Simulation summary

| compound | space group | case | method | remark | result |
|---|---|---|---|---|---|
| rutile O$_{2}$Sn | P4$_{2}$/mnm | chromium-on-tin substitution ($\mathrm{Cr_{Sn}}$), neutral charge state, spin moment 2 μ$_{B}$, defect density 1×10²⁰ cm⁻³, within the RTA at 300 K | HSE06 (partly with r2SCAN force constants) + T-matrix and Boltzmann transport | the same calculation in r2SCAN missed its lab check; leaves out scattering by the defect's spin or reorientation | phonon frequency at 50% thermal conductivity accumulation 2.8 THz; mean free path below which phonons carry 50% of the heat 83 nm |
| isolated Mg adatom at the B-type step (triangular microfacet) on Rh(111) | - | - | PBEsol | the same calculation in r2SCAN+rVV10 missed its lab check on barriers | upper-terrace surface diffusion activation energy, hop mechanism 0.084 eV; barrier to adatom hopping along the ascending step edge, on the lower terrace side 0.270 eV; step-descent barrier by hopping, from the upper step edge 0.610 eV; additional step-edge barrier for hopping down, taken as descent saddle energy minus terrace saddle energy 0.591 eV; push-out barrier for step descent, from the upper edge 0.810 eV; Ehrlich-Schwoebel (ES) barrier, exchange mechanism, as descent saddle minus terrace saddle 0.791 eV |
| amorphous SiO$_{2}$ with 4.1×10¹⁴ F atoms/cm² | - | etch step (*O)2SiF2 + CF3(g) → (*O)SiF2• + *OCF3 (CF3• breaking the Si-O back bond, from the O side; once the site has reacted with 1 HF), Si site with initial d(Si–F) = 1.56, 1.57 Å and d(Si–O) = 1.60, 1.60 Å, 1.45 nm² supercell | r2SCAN+rVV10 | a structure isn't fully relaxed; one patch of a glass that a learned potential made; one site of one small amorphous model; the surface is metastable, as it has a lower form | ΔZPE‡ (separated reactants → TS) -0.04 eV; zero-point energy change upon adsorption prior to reaction 0.02 eV; reaction ZPE change, ΔZPE_rxn (product minus separated reactants) 0.04 eV |
| Ge(111) surface with each topmost Ge atom bonded to one H atom | - | etch step (*Ge)GeCl3 → *GeCl + GeCl2(g) (GeCl2 leaving), cell area 1.25 nm² | r2SCAN+rVV10 | - | final-state length of the newly formed Ge–Cl bond 2.20 Å |
| reactant complex of the gas-phase abstraction Co(acac)2 + Cl → Co(CH3C(O)CHC(CH2)O)(acac) + HCl | - | quintet; acac: acetylacetonate | r2SCAN-D4//ωB97X-D3(BJ) | not checked against measurements | ΔH_298 with respect to the isolated reactants -191.4 kJ mol⁻¹ |
| IrO$_{2}$/AlN/IrO$_{2}$ stack in short circuit ((0001)-oriented wurtzite film, O-terminated (101) electrodes) | - | 8 cation planes thick, rutile IrO2 strained to fit the film, single domain, polarized from bottom to top, with one N vacancy in the outermost layer at the top interface, one per 50 Å², neutral cell | LDA on r2SCAN+rVV10 geometries | not checked against measurements; an electrode reconstructed | ΔE$_{vac}$ (ref. N$_{2}$, 0 K, uncorrected) 3.65 eV |
| hydroxylated α-Al$_{2}$O$_{3}$(0001) with 15.3 bridging OH per nm² | - | reaction O-H* + As(NMe2)3 → O-As(NMe2)2* + HNMe2 (first ligand exchange), cell area 1.37 nm² | HSE06-D3(BJ)//r2SCAN+rVV10 | not checked against measurements | energy of adsorption of the unreacted species (exothermic taken as negative) -0.81 eV; ΔE$_{rxn}$ (separated reactants → separated products) -0.60 eV; reaction energy ΔE at the best site sampled, with reactants and products at infinite separation -0.71 eV; E(adsorbed products before desorption) − E(separated reactants) 0.39 eV |
| aqueous [Co(C$_{7}$H$_{3}$NO$_{4}$)(H$_{2}$O)$_{3}$] complex | - | distorted octahedral, quartet, ligand bound by 2 carboxyl O and 1 ring N; ligand, in any protonation state: dipicolinate | B3LYP-D4/C-PCM with no outer waters | - | O–H distance for the bond involving the most positive hydrogen atom 0.971 Å; zero-point energy (ZPE) 443.5 kJ mol⁻¹; CN of Co 6 |
| hexagonal GaN | - | pair made of a cadmium-on-gallium substitution and a tin-on-gallium substitution ($\mathrm{Cd_{Ga}}$–$\mathrm{Sn_{Ga}}$), in the q = 0 charge state | r2SCAN | - | N Bader charge (one atom, 1.3 Å from the defect center) -1.58 e; N Bader charge (one atom, 2.2 Å from the defect center) -1.59 e; N Bader charge (mean of 2 atoms, 2.7 Å from defect centre) -1.58 e; N Bader charge (mean of 2 atoms, 3.2 Å from defect centre) -1.60 e; Ga Bader charge (one atom, 3.6 Å from the defect center) 1.62 e; N Bader charge (one atom, 3.6 Å from the defect center) -1.59 e |
| the reaction SiF3N(CH3)2* → N(CH3)2* + SiF3* on Si-terminated Mo5Si3(110) | - | - | harmonic transition-state theory on r2SCAN+rVV10//rev-vdW-DF2 | the same calculation in rev-vdW-DF2 missed its lab check on barriers; DFT didn't follow the whole path | log10 of the forward rate constant in s⁻¹ at 200 °C 7.7; log10 of the forward rate constant in s⁻¹ at 300 °C 8.3; log10 of the forward rate constant in s⁻¹ at 400 °C 8.7; log10 of the reverse reaction rate per site in s⁻¹ at unit coverages and 300 °C 0.2; log10 of the reaction probability per incident gas molecule at 300 °C -4.1 |
| ZrN(100) slab, initially bare, with O surface coverage of 2.4 atoms per square nanometre | - | 0.84 nm² supercell | RPBE//r2SCAN+rVV10 | a rebuilt layer, which a real surface needn't reach | electronic work function 3.17 eV; change in surface work function compared with the surface before modification 1.04 eV |
| Al$_{2}$O$_{3}$/Ge(001) interface with a nearby oxygen vacancy | - | 6.0 Å into amorphous Al$_{2}$O$_{3}$ from interface 2, the lower (001) face of Ge against Al$_{2}$O$_{3}$, site bonded to 3 Al | HSE06 | one site in one model | total spin magnetization in charge state +1 1 μ_B; d(Al–Al), shortest across the vacancy in the +1 charge state 3.45 Å; largest atomic Hirshfeld spin population, on Al, charge state +1 0.43 μ_B |
| aqueous NbO(OH)2-ONbO(OH)2 + H2O2 reaction (Nb–O cleaved, etchant O–O bond preserved, Nb2O5 cluster model) | - | 3 further explicit waters, etchant at 1 mol/L, a path on which the metal first binds the new group | r2SCAN-D4/SMD//B3LYP-D4 | this method missed its lab check; another path, with a much lower barrier, may be taken instead; rough, as its top isn't a saddle; the metal has fewer neighbors than in many solids, so may react far more easily than its film; the metal may hold too few waters; ωB97M-V's barriers on metals are below measured ones; forms with a further bridge, which can be much lower, were left out | free energy of activation ΔG$_{act}$ (25 °C, max. rise from reactants or any prior minimum) 34.2 kJ mol⁻¹; log10 of the Eyring rate constant per bond (s⁻¹) at 25 °C and 1 M etchant 6.8 |
| O vacancy plus H close to the interface between SiO$_{2}$ and a polar face of GaN | - | GaN(0001)/a-SiO$_{2}$, Ga face, interface 1, distance 1.2 Å into a-SiO$_{2}$ | HSE06 | one site in one model; includes a wider rearrangement of the stack; this method missed its lab check | (+1/-1) charge transition level above the VBM of GaN 2.89 eV |
| bare (100)-oriented MgO surface | - | ordered monolayer of the alcohol C4H10O (R-OH → RO* + H*, R = butyl, H* on a surface anion), coverage 3.25 molecules nm⁻², 2 per surface cell | optB88-vdW on rev-vdW-DF2 geometries | not checked against measurements; protons moved, so the layer isn't quite the equation's product | ΔE$_{rxn}$ per molecule (vs uncoated surface + gas, negative if favourable) -1.23 eV |
| initially bare monoclinic HfO2(-111), then modified (O replaced by 2 F: 0.8 per nm²) | - | recoil ejection of F from the surface, kick along the outward normal to the F atom, which has 3 F-Hf bonds to the surface and is outermost, 1.31 nm² cell at 0 K | RPBE on r2SCAN geometries | not checked against measurements | E$_{removal}$ (neutral F to infinite separation, unrelaxed) 6.57 eV |